Calculated properties

[DFT-HSE06] Si8CGe7 (space group Pmm2), neutral silicon vacancy defect (site 2 of 6), 32-atom cell, from the pure elements (remark: doubtful: it includes the strain energy of another functional's geometry): formation energy = 2.7 eV
[WC] Sr2MgS3 (space group P-3m1), neutral magnesium vacancy defect, 24-atom cell, from the pure elements (remark: doubtful: it includes the strain energy of another functional's geometry): formation energy = 5.9 eV